Computed values

dissociation of adsorbed HCOO into adsorbed CO$_{2}$ and H on Co(0001) | optB88-vdW//rev-vdW-DF2 (remark: not checked against measurements) | energy of reaction with all species adsorbed separately 0.31 eV
gaseous Ru(NMe2)2, name: bis(dimethylamido)ruthenium | B2GP-PLYP-D3(BJ)//ωB97X-D3(BJ) (remark: not checked against measurements) | vertical ionisation energy (VIE) 6.38 eV
single Hf adatom on suspended graphene containing a H-passivated divacancy, one H on each of its 4 edge atoms | rev-vdW-DF2 on r2SCAN+rVV10 geometries (remark: not checked against measurements; leaving the opening costs more; a lower state that displaces an atom of the sheet isn't counted) | activation energy for penetration of the sheet from its lowest-energy site 1.45 eV
molybdenum silicide (Mo$_{3}$Si) in Pm$\bar{3}$n, hydrogen trapped by the molybdenum vacancy, H coordinated by 3 Mo and 1 Si, vacancy formation energy included, H referenced to H$_{2}$ gas and removed Mo to elemental Mo | RPBE on rescaled r2SCAN geometries (remark: not checked against measurements) | E$_{sol}$ (no ZPE) 2.19 eV | energy of dissolution (r2SCAN ZPVE included) 2.27 eV
gas-phase dissociation SiI(OMe)3⁻ → SiI(OMe)2 + OCH3⁻ | ωB97M-V//ωB97X-D3(BJ) (remark: not checked against measurements; the ion is at best metastable) | energy of dissociation at 0 K 3.55 eV
the reaction Sc(acac)* + H* → Sc* + Hacac* on Al/Sc-terminated Al3Sc(111), Hacac: acetylacetone (enol), acac: acetylacetonate | harmonic transition-state theory on RPBE//rev-vdW-DF2 (remark: the saddle is only one stage's, and another may be higher; the barrier may be too low, as DFT didn't follow the whole path; DFT didn't follow the whole path) | log10(k$_{f}$/s⁻¹) at 200 °C, per site at unit coverages -26.6 | log10(k$_{f}$/s⁻¹) at 300 °C, per site at unit coverages -19.6 | log10(k$_{f}$/s⁻¹) at 400 °C, per site at unit coverages -14.7 | base-10 logarithm of the per-site reverse rate constant in s⁻¹ at 300 °C and unit coverages 9.2
amorphous oxide with a metal composition of In:Ga:Zn = 3:1:2, In atom (bonded to 5 O; 3.64 Å from the defect) at interstitial H (charge -1; as H on metal; nearest metals Ga at 1.8 Å, In at 1.8 Å, Zn at 2.9 Å, In at 3.0 Å and In at 3.3 Å) | LAK on r2SCAN geometries (remark: such values missed their lab check, which had only other elements; a learned potential made the glass; usually not the lowest form at this charge) | indium-115 quadrupolar coupling C_Q 289 MHz
Ni6 on S-deficient monolayer MoS$_{2}$ (freestanding, one S vacancy per 16 top S sites), prior to any reaction with the substrate | r2SCAN+rVV10 (remark: this method missed its lab check; the flat form isn't level) | energy of the heaped or upright form less the flat-lying form -0.26 eV